formula, symmetry, system, lab value, functional, remark, result
Al2Pd5La, I4/mmm, "neutral La vacancy, 32-atom supercell, referenced to the pure elements", -, HSE, doubtful: it includes the strain energy of another functional's geometry, formation energy E_f 4.4 eV
TlLaSSe (11-20), R3m, 10.7 Å slab, -, r2SCAN+SOC, doubtful: it includes the strain energy of another functional's geometry, surface energy γ 0.6 J/m^2
angelellite (Fe4As2O11), -, "substitutional Mn on the Fe site (site 2 of 2), 1 out of 8", -, HSE, not the ground state, computed width of the largest electronic gap close to EF 2.491 eV; computed HOMO-LUMO energy gap ΔEHL 2.491 eV; total spin moment ms of the cell 39 μB; maximum site-projected spin moment 4.154 μB
AlPt2Mn, -, "(110)-cut slab, approx. thickness 12 Å, Ga instead of the outermost Al", -, HSE, -, electronic density of states near the Fermi level (within about 0.2 eV) 0.291 states/eV per atom; degree of spin polarisation around EF -9.87 %; maximum site-projected spin moment 4.551 μB
PtCoFe (100), Imm2, 5.3 Å slab, -, GGA-PBEsol, -, vacuum work function 4.7 eV
AuPt2, P-3m1, -, -, r²SCAN, -, unit cell dimension a 2.803 Å; lattice constant c 7.036 Å; mass density 20.36 g/cm³; mean nearest-neighbor separation 2.803 Å; shortest interatomic distance 2.803 Å
tetragonal molybdenum monoboride (100), -, 7.8 Å slab, -, HSE, -, vacuum work function 4.3 eV
Co2Rh3PtNi2, Cm, -, -, r²SCAN, -, mean separation ⟨d⟩ between cobalt and its 12 closest neighbors 2.620 Å; mean separation ⟨d⟩ between rhodium and its 12 closest neighbors 2.623 Å
Ga2In2La3, C2/m, -, -, GGA-PBEsol, -, mean atomic volume 28 Å³/atom
SnCd2Br6, C2/m, "substitutional In on the Cd site, 1 out of 8", -, PBE0, doubtful, computed width of the largest electronic gap close to EF 1.658 eV
cinnabar (mercury sulfide), P3_221, "substitutional vanadium on the Hg site, 1 out of 12", -, DSH, -, computed HOMO-LUMO energy gap ΔEHL 2.046 eV; total spin moment ms of the cell 3 μB; maximum site-projected spin moment 2.656 μB
TcRb2Cl2I4, C2/m, -, -, GGA-PBEsol, without LO-TO splitting, highest phonon wavenumber at q = 0 (without LO–TO splitting) 309 cm⁻¹
Ga2InAs2Sb, Cm, -, -, PET-OMat-S (machine-learned potential), -, "arithmetic mean of the Voigt and Reuss shear moduli 29.46 GPa; polycrystalline Young's modulus (Hill) 73.83 GPa; Poisson's ratio (Hill) 0.253; Vickers hardness (empirical model) 4.448 GPa; speed of sound (longitudinal, polycrystalline) 4.116 km s⁻¹; polycrystalline shear wave velocity 2.367 km s⁻¹"
ZrBrCl, -, "neutral Zr vacancy in a sheet, cell size N_atoms = 36", -, GGA-PBEsol, -, conduction band minimum below the vacuum level 4.3 eV
BiPd12Y3, P4/mmm, "neutral Y interstitial, 32-atom supercell, referenced to the pure elements", -, mBEEF, doubtful: it includes the strain energy of another functional's geometry, formation energy E_f 3.9 eV
Heusler ZrAu2In, Fm-3m, -, -, r2SCAN-L, -, electronic density of states near the Fermi level (within about 0.4 eV) 0.372 states/eV per atom
AuPd3Sb8 (0001), R-3, 7.5 Å slab, -, GGA-PBEsol, -, vacuum work function 4.6 eV
Mo2Sn2S5Se3, Cm, "isolated sheet, 1 layer thick", -, r2SCAN+D3(BJ)-ATM, doubtful, ionisation energy 5.6 eV
Mn2CoO6, -, sheet, -, r2SCAN+rVV10, -, ionisation energy 8.5 eV
Sn4PdIr2, R-3m, -, -, GGA-PBEsol, -, "stiffness matrix element C33 224.6 GPa; stiffness matrix element C44 65.20 GPa; Poisson's ratio (Hill) 0.347; speed of sound (longitudinal, polycrystalline) 4.181 km s⁻¹; polycrystalline shear wave velocity 2.021 km s⁻¹; elastic Debye temperature θD 247.9 K"
ReMn3O6, P2_1/c, -, -, TASK, "not the ground state; doubtful: the cells may be in different spin or electronic states, so their differences needn't come from the stated change", magnetic moment 1.4 μB/atom
Al5Co4Ta (101), P4/mmm, 5.6 Å slab, -, MACE-MPA-0 (machine-learned potential), -, surface energy γ 2.5 J/m^2
Sn2HfMg (10-10), R-3m, 3.8 Å slab, -, r²SCAN, -, mean nearest-neighbor separation 2.997 Å; slab thickness between the outermost nuclei 3.313 Å; shortest interatomic distance 2.823 Å
CoPdO2 delafossite, -, "substitutional W on the Co site, 25% W doping", -, r2SCAN+rVV10, -, electronic density of states near the Fermi level (within about 0.4 eV) 0.533 states/eV per atom
SnSrLi2Se4 (100), I-42m, 3.5 Å slab, -, HSE, -, ionisation energy 6.5 eV
Pd2AsTe (11-20), P-6m2, 9.9 Å slab, -, optB86b-vdW, doubtful, electronic density of states near the Fermi level (within about 0.2 eV) 0.528 states/eV per atom
ordered CdS0.25Se0.75, Pm, "neutral Cd interstitial, cell size N_atoms = 32", -, r2SCAN+D3(BJ), -, total spin moment ms of the cell 0.000 μB; maximum site-projected spin moment 0.000 μB
CuPt-ordered In0.5Ga0.5Sb, -, -, "In0.5Ga0.5Sb (alloy, F-43m): band gap 0.34 eV", DFT-LDA, -, computed electronic band gap 0.0 eV
WCr, Pm-3m, -, -, r²SCAN, -, mean atomic volume 14 Å³/atom
wurtzite-stannite CdCu2SiS4, -, "substitutional Zr on the Cu site, 25% Zr doping", -, TASK, -, total spin moment ms of the cell 1.004 μB; maximum site-projected spin moment 0.455 μB
barytocalcite CaBaC2O6, -, "substitutional B on the C site (site 2 of 2), 1 out of 8", -, r2SCAN+D3(BJ)-ATM, -, total spin moment ms of the cell 1 μB; maximum site-projected spin moment 0.397 μB
V5Ta5Ge6, Amm2, -, -, DFT-LDA, -, electronic density of states near the Fermi level (within about 0.4 eV) 0.697 states/eV per atom